α-cristobalite SiO2(101) with 4.9 single silanols per nm², band of the bend of OH bonded to Si (mixed with the Si-O stretch of OH bonded to Si; the lower in wavenumber of 2 such; 3 modes per cell) at the reacting site before the step O-MoOCl3* + H → O-MoOCl2* + HCl (earlier: MoOCl4 binds at O-H and loses Cl as HCl), 1.6 nm² cell | r²SCAN+rVV10 | portion of the band attributable to the stated motion 66 %
β-Si₃N₄(0001) surface terminated with 6.0 NH₂ and 6.0 NH per nm², band of the wag of NH2 bonded to Ru and Si (one mode per cell) at the reacting site after the step Ru(dmbd)(CO)3 → Ru(dmbd)(CO)2* + CO (dmbd = 2,3-dimethylbutadiene), simulation cell of 1.5 nm² | r²SCAN+rVV10 (remark: the product may have lower forms) | portion of the band attributable to the stated motion 65 %